Computed values

Mn2SnO4 [Cmmm, orthorhombic]
functional: GGA-PBEsol
volume per atom: 12.4 A^3/atom

Mg2GeO4 [P-3m1]
functional: HSE
calculated smallest direct gap: 5.426 eV
measured: Mg2GeO4 (spinel, Fd-3m): optical gap = 5.1 eV (film, spectroscopic ellipsometry)